Calculated properties

Ba3Al2Sb4 in Pnma, temperature: 900, doping: 19
functional: r²SCAN with spin-orbit coupling
conductivity effective mass m*_c for 10¹⁹ cm⁻³ n-type doping at 900 K: 1.84 m₀
peak thermoelectric power factor (PF) for electrons along the most favorable axis at 900 K with a constant relaxation time of 10 fs: 21.9 μW/(cm K²)
hole conductivity effective mass at 900 K and a carrier concentration of 10¹⁹ cm⁻³: 0.81 m₀
p-type PF_max (900 K, τ = 10 fs): 13.0 μW/(cm K²)
maximum p-type power factor along the best axis at 900 K (τ = 10 fs): 27.3 μW/(cm K²)